Simulation summary

compound, space group, theory, ΔE_f [eV per atom]
LaCuAl3, I4mm, PET-OMat-S (machine-learned potential), -0.49